According to hybrid DFT (HSE06), wurtzite InSb(101̄0) surface (P6₃mc, hexagonal) (4.0 Å film) has an electron affinity χ of 3.52 eV. Experiment gives InSb (cubic, F-43m) an electron affinity of 4.59 eV. At the HSE06@PBE level, a sheet of Ga8Se7S (remark: doubtful) shows an electron affinity χ of 3.42 eV. At the hybrid DFT (HSE06) level, ordered Mg₀.₅Zn₀.₅O(112̄0) surface (R3̄m, rhombohedral) (9.1 Å film) shows an electron affinity χ of 3.31 eV. According to DFT-PBE, a sheet of HfZrSeS3 has an electron affinity χ of 5.16 eV. At the HSE06@PBE level, a two-dimensional (2D) nanosheet of ordered Sb₂Se₀.₅Te₂.₅ (C2/m, monoclinic) (2 layers) shows an electron affinity χ of 4.27 eV. At the HSE06@PBE level, PbCdSTe(112̄0) surface (R3m, rhombohedral) (8.4 Å film) shows an electron affinity χ of 3.50 eV. At the PW91 level, a sheet of NiSnBr6 (R3) (1 layer) shows an electron affinity χ of 5.17 eV. According to DFT-PBE, ordered Al₀.₂₅Ga₀.₇₅N(010) surface (Cm, monoclinic) (7.9 Å film) has an electron affinity χ of 3.77 eV. At the DFT-PBEsol level, hexagonal ZnS(101̄0) surface (13.1 Å film) shows an electron affinity χ of 3.73 eV. When ZnS (cubic, F-43m) is measured, the electron affinity is 3.9 eV (298 K). At the PBE+D3(BJ) level, the (010) surface of GaAl3As3Sb (Cm) (4.1 Å film) shows an electron affinity χ of 3.77 eV. According to HSE06@PBE, Sr₂CN₂Cl₂(100) surface (C2/m, monoclinic) (9.5 Å film) has an electron affinity χ of 1.01 eV. According to DFT (LDA), ordered Cd₀.₇₅Hg₀.₂₅Te(010) surface (Cm, monoclinic) (11.5 Å film) has an electron affinity χ of 4.05 eV. At the HSE06@PBE level, the (010) surface of LiCaN (Pnma) (3.6 Å film) shows an electron affinity χ of 2.06 eV. According to optB88-vdW, baddeleyite-type HfO₂(010) surface (5.2 Å film) has an electron affinity χ of 1.84 eV. Experiment gives HfO2 (phase not stated) an electron affinity of 2.5 eV. At the PBE+D3(BJ) level, a two-dimensional (2D) nanosheet of GeSe (under -1% of biaxial strain in its plane) (remark: doubtful) shows an electron affinity χ of 2.97 eV. At the DFT-PBE level, w-BN(112̄0) surface (P6₃mc, hexagonal) (6.4 Å film) shows an electron affinity χ of 2.87 eV. Measurements on BN (cubic, F-43m) find an electron affinity of -0.3 eV. According to HSE06@PBE, ordered Si₀.₅Ge₀.₅(0001) surface (R3̄m, rhombohedral) (19.2 Å film, hydrogen-capped) has an electron affinity χ of 3.44 eV. At the revPBE level, ordered Ga₀.₄Al₀.₆P₀.₈As₀.₂(010) surface (Cm, monoclinic) (3.9 Å film) shows an electron affinity χ of 3.49 eV. According to HSE06@PBE, monoclinic ZrO₂(010) surface (5.2 Å film) has an electron affinity χ of 1.39 eV. In the lab, ZrO2 (phase not stated) shows an electron affinity of 2.4 eV. According to DFT-PBEsol, CsI₃(001) surface (Pnma, orthorhombic) (5.0 Å film) has an electron affinity χ of 3.92 eV. At the PBE+D3(BJ) level, a two-dimensional (2D) nanosheet of GeAsSe (Pnna, orthorhombic) (1 layer) shows an electron affinity χ of 3.74 eV. At the DFT (r2SCAN) level, a two-dimensional (2D) nanosheet of ordered SnS₁.₅Se₀.₅ shows an electron affinity χ of 5.25 eV. According to DFT-PBEsol, ordered Cd₀.₅Zn₀.₅S(112̄0) surface (P3m1, trigonal) (5.9 Å film) has an electron affinity χ of 3.84 eV. At the DFT (r2SCAN) level, a (111)-cut slab of Rb₂S (about 9 Å thick, with Na for the outermost Rb) shows an electron affinity χ of 2.20 eV.